At the ωB97M-V/SMD//B3LYP-D4 level, F⁻ attack on a Si(GeH3)3-GeH3 cluster representing SiGe with Si–Ge bond rupture in aqueous medium (explicit solvation by 3 further H2O, 1 mol dm⁻³ etchant, by an associative mechanism) (remark: this method missed its lab check) shows an electronic energy of the entrance-channel complex relative to the separated-reactant asymptote of -25.0 kJ/mol, an electronic energy of TS1 (Si–F bond formation) relative to the isolated reactants of -0.4 kJ/mol, an electronic energy change from the separated reactants to the first intermediate (adduct) of -2.5 kJ/mol, a ΔEel(separated reactants → IM2, bond broken and new group on the central atom) of 23.2 kJ/mol, an electronic energy of the third transition state relative to the separated reactants (Si-O forms and H transfer) of 57.3 kJ/mol and an electronic energy of the post-reactive complex measured from the reactants at infinite separation of -52.5 kJ/mol.
According to ωB97M-V/SMD//B3LYP-D4, HF-induced Si–H bond breaking in the SiGe model cluster Si(GeH3)F2–H in water (explicit solvation by 3 further H2O, 1 mol dm⁻³ etchant, by an associative mechanism) (remark: this method missed its lab check) has an electronic energy of the entrance-channel complex relative to the separated-reactant asymptote of -22.6 kJ/mol, an electronic energy of TS1 (Si–F bond formation and H transfer) relative to the separated reactants of -20.3 kJ/mol, an electronic energy of the adduct intermediate relative to the separated reactants of -44.4 kJ/mol, an electronic energy at the second saddle point (breaking Si···H bond, transfer of H) with the separated reactants taken as zero of 13.9 kJ/mol and an electronic energy of the post-reactive complex measured from the reactants at infinite separation of -108.0 kJ/mol.
According to ωB97M-V/SMD//B3LYP-D4, the aqueous cleavage of the Si-N bond of Si(NH2)2F-NH2 (a cluster model of silicon nitride) by H3PO4 (3 further explicit waters, etchant at 1 mol/L, associative path) (remark: this method missed its lab check) has an electronic energy of the entrance-channel complex relative to the separated-reactant asymptote of -68.4 kJ/mol, an electronic energy of TS1 (Si–O bond formation) relative to the isolated reactants of -57.7 kJ/mol, an electronic energy change from the separated reactants to the first intermediate (adduct) of -124.7 kJ/mol, a second-step (H transfer) transition-state electronic energy relative to the reactants at infinite separation of -109.3 kJ/mol, a ΔE_elec of INT2 (adduct) vs. separated reactants of -163.5 kJ/mol and an Eel(TS3, Si–O forming) − Eel(separated reactants) of -122.2 kJ/mol.
At the ωB97M-V/SMD//B3LYP-D4 level, the breaking of the Sc-O bond in a cluster model of Sc2O3, Sc(OH)2(H2O)-OSc(OH)2(H2O), on reaction with HCl in the aqueous phase (via initial addition of the incoming ligand to the metal, 1 M etchant as a preformed complex, 3 added explicit waters) (remark: this method missed its lab check; includes the metal's uptake of water; the metal may hold too few waters; forms with a further bridge, which can be much lower, were left out) shows an electronic energy of the entrance-channel complex relative to the separated-reactant asymptote of -191.5 kJ/mol, an electronic energy of TS1 (Sc–Cl bond formation) relative to the isolated reactants of -163.6 kJ/mol, an electronic energy of the uncleaved intermediate with a new non-water group attached to the metal, relative to the sum of the isolated reactant energies of -199.6 kJ/mol, a relative electronic energy of TS2 (Sc-O scission, separated reactants as zero) of -131.7 kJ/mol and an electronic energy of the post-reactive complex measured from the reactants at infinite separation of -160.1 kJ/mol.
At the ωB97M-V/SMD//B3LYP-D4 level, HF-assisted hydrolysis of the Si-Cl bond of SiH2(SiH3)-Cl (cluster model of halogen-etched Si) in water (explicit solvation by 3 further H2O, 1 mol dm⁻³ etchant, by an associative mechanism) (remark: this method missed its lab check) shows an electronic energy of the entrance-channel complex relative to the separated-reactant asymptote of -24.8 kJ/mol, an electronic energy of the adduct intermediate relative to the separated reactants of -34.2 kJ/mol, an electronic energy ΔEel of the second TS (H transfer with rupture of the Si–Cl bond) referenced to the infinitely separated reactants of -21.8 kJ/mol and an electronic energy of the post-reactive complex measured from the reactants at infinite separation of -46.9 kJ/mol.
According to ωB97M-V/SMD//B3LYP-D4, HF-assisted hydrolysis of the Si-Br bond of SiH2(SiH3)-Br (cluster model of halogen-etched Si) in water (explicit solvation by 3 further H2O, 1 mol dm⁻³ etchant, by an associative mechanism) (remark: this method missed its lab check) has an electronic energy of the entrance-channel complex relative to the separated-reactant asymptote of -26.7 kJ/mol, an electronic energy of the adduct intermediate relative to the separated reactants of -44.6 kJ/mol, a ΔEel(TS2, Si–Br cleavage + 2 H transfers) vs. separated reactants of -32.1 kJ/mol and an electronic energy of the post-reactive complex measured from the reactants at infinite separation of -59.6 kJ/mol.
According to ωB97M-V/SMD//B3LYP-D4, the breaking of the Si-N bond by HF2⁻(aq) in SiN_x modeled as the cluster Si(NH2)3-NHSiH3 (explicit solvation by 3 further H2O, 1 mol dm⁻³ etchant, by an associative mechanism) (remark: this method missed its lab check) has an electronic energy of the entrance-channel complex relative to the separated-reactant asymptote of -48.4 kJ/mol, an electronic energy of TS1 (Si–F bond formation) relative to the isolated reactants of -49.6 kJ/mol, an electronic energy change from the separated reactants to the first intermediate (adduct) of -108.8 kJ/mol, a second-step (H transfer) transition-state electronic energy relative to the reactants at infinite separation of -40.4 kJ/mol, a ΔE_elec of INT2 (adduct) vs. separated reactants of -40.6 kJ/mol and a ΔE(TS3, H transfer) relative to isolated reactants of -32.3 kJ/mol.
According to ωB97M-V/SMD//B3LYP-D4, splitting of Si(CH3)2(OH)–OH (a cluster mimicking low-k organosilica) at the Si–O bond by HF2⁻ under aqueous conditions (explicit solvation by 3 further H2O, 1 mol dm⁻³ etchant, by an associative mechanism) (remark: this method missed its lab check) has an electronic energy of the entrance-channel complex relative to the separated-reactant asymptote of -47.8 kJ/mol, an electronic energy of TS1 (Si–F bond formation and H transfer) relative to the separated reactants of 9.0 kJ/mol, an electronic energy of the adduct intermediate relative to the separated reactants of -24.6 kJ/mol, a relative electronic energy of TS2 (Si-O scission, separated reactants as zero) of -21.9 kJ/mol and an electronic energy of the post-reactive complex measured from the reactants at infinite separation of -57.3 kJ/mol.
According to ωB97M-V/SMD//B3LYP-D4, the aqueous cleavage of the Si-Si bond of SiF-Si at a corner of a ten-atom cage cut from silicon and capped with H, as on a (111) face (a cluster model of silicon) by HF2⁻ (3 further explicit waters, etchant at 1 mol/L, associative path) (remark: this method missed its lab check) has an electronic energy of the entrance-channel complex relative to the separated-reactant asymptote of -22.4 kJ/mol, an electronic energy of TS1 (Si–F bond formation) relative to the isolated reactants of -15.0 kJ/mol, an electronic energy change from the separated reactants to the first intermediate (adduct) of -31.3 kJ/mol, a ΔEel(separated reactants → IM2, bond broken and new group on the central atom) of 6.0 kJ/mol, an electronic energy change from the separate reactants to transition state 3 (2 hydrogen transfers) of 34.4 kJ/mol and an electronic energy of the post-reactive complex measured from the reactants at infinite separation of -146.2 kJ/mol.
At the ωB97M-V/SMD//B3LYP-D4 level, Si–C bond scission by water in the low-k SiOCH cluster model Si(CH3)3–CH3 under aqueous conditions (3 further explicit waters, in pure water, dissociative path) (remark: this method missed its lab check) shows an electronic energy of the entrance-channel complex relative to the separated-reactant asymptote of -18.6 kJ/mol, an electronic energy of the first transition state relative to the separated reactants (Si-C breaks and H transfer) of 190.4 kJ/mol, an electronic energy of the intermediate relative to the separated reactants (with the bond broken and nothing in its place) of 194.2 kJ/mol and an electronic energy of the post-reactive complex measured from the reactants at infinite separation of -110.9 kJ/mol.
At the ωB97M-V/SMD//B3LYP-D4 level, the aqueous oxidation of the Si-Si bond of SiH2(OH)-SiH2PH2 (a cluster model of phosphorus-doped silicon) by HO2⁻ (3 extra explicit H2O, [etchant] = 1 M, multistep oxidation pathway) (remark: this method missed its lab check) shows an electronic energy of the entrance-channel complex relative to the separated-reactant asymptote of -67.4 kJ/mol, an electronic energy of TS1 (Si–O bond formation) relative to the isolated reactants of -45.1 kJ/mol, an electronic energy of the adduct intermediate relative to the separated reactants of -67.0 kJ/mol, an electronic energy of the second transition state relative to the separated reactants (Si-O forms, Si-Si breaks, O-O breaks and H transfer) of -49.8 kJ/mol and an electronic energy of the post-reactive complex measured from the reactants at infinite separation of -612.8 kJ/mol.
At the ωB97M-V/SMD//B3LYP-D4 level, the aqueous cleavage of the In-O bond of In(OH)2(H2O)-OZn(OH)(H2O)2 (a cluster model of an oxide of In, Ga, Zn or Sn, such as IGZO or ITO) by acid hydrolysis with H3O⁺ (hydrolysis reaction, 3 additional explicit waters, etchant concentration 1 mol/L) (remark: this method missed its lab check; includes the metal's uptake of water; the metal may hold too few waters; forms with a further bridge, which can be much lower, were left out) shows an electronic energy of the entrance-channel complex relative to the separated-reactant asymptote of -123.6 kJ/mol, an electronic energy of the In–O bond-breaking TS with respect to the isolated reactants of -81.5 kJ/mol and an electronic energy of the post-reactive complex measured from the reactants at infinite separation of -102.1 kJ/mol.
According to ωB97M-V/SMD//B3LYP-D4, hydrolytic Si–N scission mediated by aqueous NH3 in a Si(NHSiH3)2F-NHSiH3 cluster representing silicon nitride (explicit solvation by 3 further H2O, 1 mol dm⁻³ etchant, by an associative mechanism) (remark: this method missed its lab check) has an electronic energy of the entrance-channel complex relative to the separated-reactant asymptote of -32.7 kJ/mol, an electronic energy of TS1 (Si–O bond formation and H transfer) relative to the separated reactants of -10.8 kJ/mol, an electronic energy change from the separated reactants to the first intermediate (adduct) of -67.1 kJ/mol, a second-step (H transfer) transition-state electronic energy relative to the reactants at infinite separation of -32.3 kJ/mol, a ΔE_elec of INT2 (adduct) vs. separated reactants of -56.4 kJ/mol and an electronic energy of the silicon–nitrogen bond cleavage transition state (TS3) referenced to the infinitely separated reactants of -43.8 kJ/mol.
At the ωB97M-V/SMD//B3LYP-D4 level, aqueous H2O2 oxidation of the Si–H bond in the SiGe model cluster Si(GeH3)2(OH)–H (3 extra explicit H2O, [etchant] = 1 M, multistep oxidation pathway) (remark: this method missed its lab check) shows an electronic energy of the entrance-channel complex relative to the separated-reactant asymptote of -36.8 kJ/mol, an electronic energy of TS1 (Si–O bond formation and H transfer) relative to the separated reactants of 21.7 kJ/mol, an electronic energy of the adduct intermediate relative to the separated reactants of 21.1 kJ/mol, an electronic energy of the second transition state relative to the separated reactants (H-O forms, Si-H breaks, O-O breaks and H transfer) of 68.5 kJ/mol and an electronic energy of the post-reactive complex measured from the reactants at infinite separation of -483.1 kJ/mol.
At the ωB97M-V/SMD//B3LYP-D4 level, the Si-N bond-breaking reaction in wet etching of silicon nitride by aqueous H3PO4 plus H3O⁺ (cluster model Si(NHSiH3)2F-NHSiH3) (3 more waters included explicitly, 1 mol dm⁻³ etchant with its components already associated, proceeds associatively) (remark: this method missed its lab check) shows an electronic energy of the entrance-channel complex relative to the separated-reactant asymptote of -43.7 kJ/mol, an electronic energy of TS1 (Si–O bond formation) relative to the isolated reactants of -43.9 kJ/mol, an electronic energy of the adduct intermediate relative to the separated reactants of -81.5 kJ/mol, a relative electronic energy of TS2 (Si-N scission, separated reactants as zero) of -50.9 kJ/mol and an electronic energy of the post-reactive complex measured from the reactants at infinite separation of -105.3 kJ/mol.
According to ωB97M-V/SMD//B3LYP-D4, Si–O bond cleavage in Si(OH)2F-OSiH3 (SiO2 cluster model) by two HF molecules in aqueous solution (3 more waters included explicitly, 1 mol dm⁻³ etchant with its components already associated, proceeds associatively) (remark: this method missed its lab check) has an electronic energy of the entrance-channel complex relative to the separated-reactant asymptote of -40.2 kJ/mol, a relative electronic energy of TS1 (Si–F formation and 4 H transfers, separated reactants taken as zero) of -13.6 kJ/mol, an electronic energy change from the separated reactants to the first intermediate (adduct) of -56.3 kJ/mol, a relative electronic energy of TS2 (2 H transfers, separated reactants as zero) of -36.2 kJ/mol, a ΔE_elec of INT2 (adduct) vs. separated reactants of -55.6 kJ/mol and an electronic energy of the third transition state (Si–O bond breaking with hydrogen transfer) with respect to the isolated reactants of -25.9 kJ/mol.